- gas-phase reaction BCl3(py) → BCl3 + pyridine, py: pyridine: PBE0-D3(BJ) (remark: this method missed its lab check) bond dissociation enthalpy at 298 K 115.4 kJ/mol, reaction entropy at 298 K and 1 bar 166 J/(mol K)
- wurtzite gallium mononitride, (Si_Ga + Cd_Ga) complex, overall spin moment 1 μB when the defect charge is +1, 0 μB when it is 0: r²SCAN (remark: one charge would lose its carrier to a band; depends on the cell's size; such energies were too low in their lab check) vertical emission energy if radiative (electron capture at charge +1) 2.28 eV, vertical photoionization energy (hole release from charge +1) 0.09 eV